Q: What does hybrid DFT (HSE06) give for LiMoPO (Pmma, No. 51)?
A: The density of states within about 0.2 eV of the Fermi level is 0.283 states/eV per atom.

Q: What does hybrid DFT (HSE06) give for Co2Cu2Al3 (I4mm, No. 107)?
A: The density of states within about 0.2 eV of the Fermi level is 0.189 states/eV per atom, the spin polarisation near the Fermi level is 8.29 % and the largest spin moment on one atom is 1.670 μB.

Q: What does optB86b-vdW give for LiScTaCoCu2Al3 (Pm, No. 6)?
A: The density of states within about 0.2 eV of the Fermi level is 0.726 states/eV per atom.

Q: What does PBEsol+SOC give for HfZrVS6 (P312)?
A: The density of states within about 0.2 eV of the Fermi level is 0.513 states/eV per atom, the largest spin moment on one atom is 1.027 μB and the largest orbital moment on one atom, in size is 0.020 μB.

Task: estimate the DFT-PBEsol result for FeNi2Al4 (I4/mmm, No. 139).
Answer: density of states within about 0.2 eV of the Fermi level 0.549 states/eV per atom, spin polarisation near the Fermi level 6.81 % and largest spin moment on one atom 0.525 μB

Task: estimate the DFT (LDA) result for CSe2 (P63/mmc, No. 194).
Answer: density of states within about 0.2 eV of the Fermi level 0.574 states/eV per atom and energy relative to the Cmce structure 660.6 meV/atom

Task: estimate the rev-vdW-DF2 result for Hf3S4SeTe (P3m1, No. 156) (+0.8% (0001) biaxial strain).
Answer: density of states within about 0.2 eV of the Fermi level 0.211 states/eV per atom, energy relative to the unstrained cell 1.315 meV/atom and mean in-plane stress, positive in tension 1.136 GPa

Q: What does PBEsol+D3(BJ) give for CuAuSn (I4/mmm, No. 139) (under uniaxial strain of +3.6% in the [100] direction)?
A: The density of states within about 0.2 eV of the Fermi level is 0.311 states/eV per atom.